cubic yttria (Ia3̄), Hf_{Y}, charge -1, on the Y site with 6 O at 2.25 to 2.33 Å, atom: Y with 6 O at 2.24 to 2.46 Å, 3.5 Å from the defect by PBEsol ΔSCF on r2SCAN geometries (remark: such values missed their lab check, which had only other elements) => Y 3d binding energy shift with respect to the corresponding site in the pristine bulk -0.91 eV, ΔEB(Y 3d) relative to the perfect-crystal Y site average -0.93 eV